* α-quartz silicon dioxide, Fe_Si, 1 in 9: HISS theoretical E_gap (HOMO-LUMO) 2.806 eV, net magnetic moment of the simulation cell (spin only) 4 Bohr magnetons, largest atomic spin magnetic moment 3.309 Bohr magnetons
* stannite-type CZTSe, Ge_Se, 12.5% Ge: PBEsol theoretical E_gap (HOMO-LUMO) 0.000 eV
* Sn3O4 (tritin tetroxide) (P2_1/c), Ta_Sn (3-fold site), 1 in 12: HSE06 theoretical E_gap (HOMO-LUMO) 1.272 eV, net magnetic moment of the simulation cell (spin only) 1 Bohr magnetons
* In2NP (P3m1): HSE06 theoretical E_gap (HOMO-LUMO) 0.033 eV
* graphite (C) (P63/mmc), Cl substituting for C (site 2 of 2), 2.78% Cl: rVV10 theoretical E_gap (HOMO-LUMO) 0.000 eV
* ordered HfSnS1.5Se2.5 (P3m1), V_Hf (q = 0) (next to 6 Se), 36-atom cell: PBEsol (remark: doubtful: the moment doesn't fit the electron count, so bands are partly filled on this k-mesh) theoretical E_gap (HOMO-LUMO) 0.000 eV